DFT results

intermetallic YRuIrSn (F-43m) by GGA-PBEsol -> magnetic moment 0.00 μB per atom
IrSiSe (P21/c), carriers: holes by HSE06 with spin-orbit coupling where it matters, averaged at 300 K, over all directions -> mean hole mass in HSE06 0.50 mₑ
lithium magnesium aluminum fluoride LiMgAlF6 (P42nm), temperature: 300 by r²SCAN -> lattice thermal conductivity in its best direction at 300 K by the Boltzmann equation in r2SCAN 7.26 W/(m K), mean lattice thermal conductivity with one isotope of each element at 300 K by the Boltzmann equation in r2SCAN 7.14 W/(m K), share of the heat-carrying phonons' scattering that is by four-phonon collisions at 300 K by the Boltzmann equation in r2SCAN 8.0 %, free path beyond which half of the heat is carried at 300 K by the Boltzmann equation in r2SCAN 20.2 nm, lattice thermal conductivity along a at 300 K by the Boltzmann equation in r2SCAN 7.26 W/(m K), lattice thermal conductivity along b at 300 K by the Boltzmann equation in r2SCAN 7.26 W/(m K)
ScInS2 (R-3m) by G0W0@r2SCAN -> complexity factor of the electrons by G0W0 3.5, electron mass by G0W0, in the lightest direction 0.58 mₑ, electron mass by G0W0, in the heaviest direction 0.79 mₑ, assured complexity factor of the electrons by G0W0 3.5, assured density-of-states mass of the electrons by G0W0 1.61 mₑ
Ta4C3SCl (R3m) by GGA-PBEsol -> volume 13.7 Å³ per atom
aluminum oxide (Cmc21) by r²SCAN -> density 2.58 g/cm³, energy above competing phases 98 meV/atom, cohesive energy 6.35 eV/atom; vs experimental value: Al2O3 (corundum, R-3c): density = 4 g/cm³ (298 K); Al2O3 (phase not stated): cohesive energy = 728.32 kcal/mol (0 K)
NaLi3Mg2Cd2Bi4 (P-42m) by r2SCAN+rVV10 with the gap of HSE06, with independent particles -> film's extinction coefficient k at 365 nm 2.44, film's refractive index n at 365 nm 3.85
thallous oxide (P-3m1) by HSE06+D3 -> calculated band gap 0.69 eV
lithium magnesium titanium oxide Li2MgTiO4 (C2/m) by r2SCAN+U -> volume 9.0 Å³ per atom
magnesium germanium nitride (I-42d) by HSE -> volume 11.7 Å³ per atom
GdFeO3-type SRO by r²SCAN -> density 6.48 g/cm³, energy above competing phases -19 meV/atom, cohesive energy 5.37 eV/atom, states at Fermi level 0.24 per eV per atom; vs experimental value: density = 6.484 g/cm³ (orthorhombic)
copper iron aluminum oxide Cu2FeAlO4 (P-3m1) by r2SCAN+U -> strength of the strongest infrared line 1854 km/mol per formula unit, strength per volume of all the infrared lines 63.18 km/mol per Å³, share of the strongest infrared line in the strength of all 34 %, highest vibration at Γ, without the longitudinal shift 775 cm⁻¹
LaSi2 (P42/mmc) by r²SCAN -> spread of the superconducting gap over the Fermi surface in r2SCAN, with any correction for spin-orbit coupling 24 %, London penetration depth without defects in r2SCAN, with any correction for spin-orbit coupling 61 nm, coherence length without defects in r2SCAN, with any correction for spin-orbit coupling 117 nm, product of λ and the phonons' mean square energy in r2SCAN, with any correction for spin-orbit coupling 449 meV², logarithmic mean energy of the phonons that couple in r2SCAN, with any correction for spin-orbit coupling 20.0 meV
ramsdellite titania by B3LYP -> magnetic moment 0.00 μB per atom
ScRuNOF6 (Cm) by the Bethe-Salpeter equation for an X-ray absorption spectrum (on r2SCAN's bands) (remark: at one of O's 2 sites) -> cross-section at the first peak of the O K edge by the Bethe-Salpeter equation 6.76 Mb
CaFe2O4-type BaLa2O4, (100) surface by r²SCAN -> surface energy 0.79 J/m²
strontium metaborate (Pbcn) by r2SCAN+rVV10 -> lowest optical vibration at Γ 50 cm⁻¹, highest vibration at Γ, with the longitudinal shift 1598 cm⁻¹
monoclinic holmium nickelate by r2SCAN+U (remark: 4f moments left out) -> magnetic moment 0.20 μB per atom
Li3ScTiV3Co5Ge5 (Imm2) by r2SCAN+rVV10 -> magnetic moment 0.00 μB per atom
intermetallic MnFe8Rh3 (Pmmm) by r²SCAN -> density 8.76 g/cm³, energy above competing phases 46 meV/atom, cohesive energy 4.88 eV/atom, states at Fermi level 0.47 per eV per atom
scandium hafnium boride ScHfB4 (Pmma) by phonons alone in PBEsol, at 300 K -> mean free path of electrons at 300 K 17.8 nm
lead sulfide PbS3 (P21/m) by derived from HSE06 and from r2SCAN's bands fitted to HSE06's (with spin-orbit coupling) -> calculated band gap with spin-orbit coupling 0.43 eV
MoO2F (P4/mmm) by r²SCAN -> least plasma energy over polarisations 0.15 eV, ratio of the second-greatest to the greatest of the three principal plasma energies 1, share of sunlight that a flat surface absorbs 42 %, transmittance of daylight through a film 200 nm thick 32 %, plasmonic quality −ε1/ε2 at 555 nm 0.00, reflectance at 555 nm 31 %
cesium lithium tantalum oxide Cs2LiTaO4 (Fddd) by r2SCANh -> formation energy -2.42 eV per atom
yttrium iridium oxide Y2IrO6 (P21/c) by r²SCAN -> shear modulus 40 GPa, Young's modulus 100 GPa
AgGaSi2AsP3 (P1), temperature: 300, grain: 50, mass of: Si, mass: 72.6 by Boltzmann equation in the hybrid HSE06, with Si's mass set to 72.6 -> mean lattice thermal conductivity in grains of 50 nm at 300 K by the Boltzmann equation in HSE06, with one element's mass changed 4.20 W/(m K)
lithium platinum antimonide Li2PtSb (F-43m), (221) surface by r²SCAN -> surface energy 0.70 J/m²
ordered Mg0.125Cd0.875Te2 (P-1), temperature: 900, bands: hse06, carriers: electrons, doping: 19 by phonons at Γ and the response to a field (r2SCAN+rVV10) -> static permittivity, as AMSET was given it 19.9, polar phonon's effective energy 15 meV
NaDyF4 (P3) by r²SCAN (remark: 4f moments left out) -> magnetic moment 0.00 μB per atom
HfTi2VCN3 (P4/mmm) by r²SCAN -> volume 10.1 Å³ per atom
stannite CuZn2GaS4, temperature: 300 by r²SCAN -> lattice thermal conductivity in its best direction at 300 K by the Boltzmann equation in r2SCAN 16.11 W/(m K), mean lattice thermal conductivity with one isotope of each element at 300 K by the Boltzmann equation in r2SCAN 16.27 W/(m K), share of the heat-carrying phonons' scattering that is by four-phonon collisions at 300 K by the Boltzmann equation in r2SCAN 14.0 %, free path beyond which half of the heat is carried at 300 K by the Boltzmann equation in r2SCAN 304.0 nm, lattice thermal conductivity along a at 300 K by the Boltzmann equation in r2SCAN 16.11 W/(m K), lattice thermal conductivity along b at 300 K by the Boltzmann equation in r2SCAN 16.11 W/(m K)
Pb6Bi4SnTe11Se2 (P-1), temperature: 600, bands: hse06, doping: 19 by r2SCAN's bands fitted to HSE06's (with spin-orbit coupling) -> band gap of the bands used, in HSE06 with spin-orbit coupling, negative for an overlap 0.40 eV